With PBEsol, we obtain for an As_In⁰ center (site 2 of 4) in rhombohedral ordered InP0.75As0.25 in R3m, rhombohedral (biaxial ε∥ = +1% in (0001) ({111} in cubic indices), 32 atoms/cell) an average outward displacement of the defect's nearest neighbors of -0.033 angstrom and a maximum host-atom displacement of 0.125 angstrom. With PBE, we obtain for a (100) slab of orthorhombic KO3Cl in Pnma, orthorhombic (6.9 Å slab) an average nearest-neighbour interatomic distance of 1.787 angstrom, a slab thickness d between the centres of the outermost atoms of 5.191 angstrom and a minimum atomic pair distance r_min of 1.505 angstrom.